Calculated properties

tetragonal Ga2CuIr2CrZr2 (P-4m2)
functional: PBEsol
net moment: 0.2 μB/atom

tetragonal CoCeSi (P4/nmm), -0.75% [001] uniaxial strain
functional: CHGNet 0.3.0 (machine-learned potential)
volume: 18 Å³/atom

orthorhombic TaAuS3 (Cmcm)
functional: r2SCAN
lattice constant a: 3.393 Å
lattice constant b: 14.36 Å
lattice constant c: 7.634 Å
density: 8.466 g/cm³
mean distance to the nearest neighbour: 2.456 Å
shortest distance from S to its first shell of neighbours: 2.365 Å

tetragonal Y2SeO6 (I-42m), (110) biaxial strain, ε = -2%
functional: GLLB-SC
computed smallest direct gap: 6.248 eV